Crystal; Space group; Theory; Formation energy [eV/atom]
TaW2N5; C2/m; DFT-r2SCAN; -0.6
CoMnFeCrN4; I-4; DFT-r2SCAN; -0.3
Sc2Sn3Sb2S12; C2/m; HSE06+D3; -0.8
ScNb2Se; P4/nmm; DFT-r2SCAN; -0.7